First-principles data

compound	symmetry	method	remark	formation energy referenced to the Pmm2 phases of TaW₃Se₈ and TaMo₃Se₈ [meV per atom]
orthorhombic TaMoW₂Se₈	Pmm2	LDA	doubtful: it includes the strain energy of another functional's geometry	-0.538